{"compound": "clean (-111) face of HfO2 in the monoclinic phase", "system": "Si atom (in SiH3; bonded to 3 H, and to O of the surface) of reacted SiH3Cl (split into SiH3 (on O) and Cl (on Hf)), θ = 0.76 nm⁻²", "method": "r2SCAN ΔSCF on r2SCAN+rVV10 geometries", "remark": "not checked against measurements; other products may be lower", "shift in Si 2p3/2 binding energy from that of Si bonded to 3 H and Cl in SiH3Cl vapor [eV]": -1.47, "ΔE_IS(Si 2p3/2) vs. Si bonded to 3 H and Cl in gaseous SiH3Cl [eV]": -0.20, "final-state effect on the silicon 2p3/2 binding-energy shift relative to silicon bonded to 3 H and Cl in gas-phase SiH3Cl [eV]": -1.27}